First-principles data

DFT-PBE gives C15 CaNi₂ (biaxially strained by -1.2% in the (001) plane) a volume of 15.4 Å³ per atom.

DFT (LDA) gives TlGeI₃ in Cmcm, no. 63 an energy of formation of -0.73 eV per atom.

MS2 predicts that Cd₄S₂SeTe in Cm, no. 8 has a hole mass (harmonic mean over directions) of 0.312 m_e.

GFN1-xTB (tight binding) gives B₅AlN₆ in R3, no. 146 (-1% axial strain in the [0001] direction) a volume of 6.7 Å³ per atom.

GFN1-xTB (tight binding) gives B₆N₅P in Cm, no. 8 a bulk modulus of 317 GPa.

PET-OMat-S (machine-learned potential) predicts that Mn₃CoNi₂P₃ in Amm2, no. 38 has a lowest optical phonon at the zone centre (negative if imaginary) of 139.8 cm⁻¹.

DFT-PBEsol predicts that TaIrCoAl in P4mm, no. 99 has a volume of 13.5 Å³ per atom.

PET-MAD-S 1.6 (machine-learned potential) predicts that GaAlInP₃ in P3m1, no. 156 (remark: without LO-TO splitting) has a top optical phonon of 437 cm⁻¹.

RPBE predicts that L12 MnZn₃ (ferromagnetic (001) sheets with alternating magnetization) has a density of states within about 0.4 eV of the Fermi level of 0.430 states/eV per atom and a largest spin moment on one atom of 2.953 μB. Measurements on MnZn3 (α) find an ordered moment of 2.5 μB (for Mn, neutron diffraction).

PET-OMAD-S (machine-learned potential) predicts that SrSnNbTiO₆ in F4̄3m, no. 216 (biaxially strained by -1.5% in the (001) plane) has a volume of 12.2 Å³ per atom.

SevenNet-l3i5 (machine-learned potential) gives Nb₄Ni₃P₈ in P4̄m2, no. 115 a volume of 13.8 Å³ per atom.

DFT-PBEsol predicts that Cs₃AuTe in P6₃/mmc, no. 194 has a lattice constant a of 8.475 Å, a lattice constant c of 9.737 Å, a density of 3.966 g/cm³, a mean distance to the nearest neighbour of 3.668 Å, a shortest distance from Cs to its first shell of neighbours of 3.525 Å and a longest distance from Cs to its first shell of neighbours of 3.525 Å.